Computed values

Task: estimate the ωB97M-V/SMD//B3LYP-D4 with no outer waters result for aqueous [TeO(C2H5NO2)(OH)2] (seesaw, singlet, ligand bound by 1 carboxyl O, protonated at amine N; ligand, in any protonation state: glycinate).
Answer: intrinsic atomic orbital charge on Te 2.06 e, intrinsic atomic orbital charge on the glycinate ligand 0.02 e, mean intrinsic atomic orbital charge per hydroxide ligand -0.50 e, intrinsic atomic orbital charge on the oxo ligand -1.07 e and intrinsic atomic orbital charge on the most positive H 0.406 e